DFT results

According to PBEsol+D3(BJ), BaCuPSe<sub>4</sub> (I-4, No. 82) has an electron effective mass of 1.15 m0.